α-quartz GeO2 in P3121, Ga migration by the interstitial mechanism, path: the lowest for long-range travel along one line, charge +3 by DFT-PBEsol (remark: a rival form or path lies close; not checked against measurements) → migration volume ΔVm = ∂Em/∂P -2.0 Å³, biaxial strain sensitivity of the activation energy for migration, (001) plane, tension positive -3 meV/%, minimum strain derivative of the migration barrier over orientations, uniaxial stress along [100] (tensile strain positive) -12 meV/%, upper limit over orientations of the slope of hopping barrier versus tensile strain, uniaxial loading along [100] 21 meV/%
hafnon (HfSiO4), diffusion of interstitial In, path: the lowest for long-range travel along one line, charge +1 by DFT-PBEsol (remark: a rival form or path lies close; not checked against measurements) → migration volume ΔVm = ∂Em/∂P -0.3 Å³, biaxial strain sensitivity of the activation energy for migration, (001) plane, tension positive 15 meV/%, slope of the hopping barrier versus tensile strain for uniaxial loading along [100] 7 meV/%
θ-TaN, diffusion of the P_N-V_N complex, path: the lowest for long-range travel within one plane by DFT-PBEsol (remark: a rival form or path lies close; a doubtful electronic state; not checked against measurements) → migration volume ΔVm = ∂Em/∂P 1.1 Å³, biaxial strain sensitivity of the activation energy for migration, (001) plane, tension positive -86 meV/%, minimum strain derivative of the migration barrier over orientations, uniaxial stress along [100] (tensile strain positive) -70 meV/%, upper limit over orientations of the slope of hopping barrier versus tensile strain, uniaxial loading along [100] 50 meV/%
cubic Sc2O3 in Ia-3, Cu migration by the interstitial mechanism, path: the lowest for long-range travel, charge +2 by DFT-r2SCAN (remark: a rival form or path lies close; not checked against measurements) → migration volume ΔVm = ∂Em/∂P 1.9 Å³